monoclinic ZrTi3CrMn3Fe4 (space group Cm, #8) by r2SCAN meta-GGA => average volume per atom 14.1 Å^3/atom
tetragonal BaTa3Zn5 (space group I4/mmm, #139) by r2SCAN meta-GGA => average volume per atom 19.9 Å^3/atom
orthorhombic MgV2Se4 (space group Pmc21, #26) by r²SCAN+rVV10 => average volume per atom 20.3 Å^3/atom
rhombohedral CrSiO4(TeO3) (space group R3, #146) by r²SCAN+rVV10 => average volume per atom 15.9 Å^3/atom